| crystal | space group | functional | remark | formation energy [eV per atom] |
|---|---|---|---|---|
| Fe2PtMn9 | P4/mmm, tetragonal | DFT-LDA | - | -0.1 |
| Pt2Pd2GeSi3 | Pm, monoclinic | SevenNet-l3i5 (machine-learned potential) | - | -0.6 |
| Sc2InAl2N5 | R-3m, rhombohedral | PET-MAD-S 1.6 (machine-learned potential) | - | -1.4 |
| CdZnSSe | P3m1, trigonal | DFT (PBE) | - | -0.7 |
| BaBi2Co2O7 | C2, monoclinic | PBE+U | - | -1.7 |
| ordered In0.5Ga0.5Bi | R-3m, rhombohedral | LAK | doubtful: it includes the strain energy of another functional's geometry | 0.2 |
| TlIn2P3 | P3m1, trigonal | SevenNet-l3i5 (machine-learned potential) | - | -0.1 |
| Ta6ZrC7 | Immm | r2SCAN meta-GGA | - | -0.8 |
| Ge2Sn5C5 | Cm, monoclinic | PET-OMAD-S (machine-learned potential) | doubtful: it relaxed to a cell whose proportions differ from the given one's by over 8% | 0.8 |
| Ti2Cr3Si | P6_3/mmc, hexagonal | DFT (PBE) | - | -0.3 |
| GeSi5C5Sn | Cm, monoclinic | DFT (PBE) | doubtful: it includes the strain energy of another functional's geometry | 0.3 |
| Mg3Cu3S5Se | P3m1, trigonal | r2SCAN meta-GGA | - | -0.9 |